Calculated properties

formula & method & remark & adsorption energy (negative if bound) [eV] & formation energy (against CH4(g), NH3(g) and H2(g)) [eV] \\
\hline
CH$_3$NH$_2$ adsorbed on Si-terminated t-MoSi$_2$(112) & rev-vdW-DF2 & this method missed its lab check & -1.25 & -0.21 \\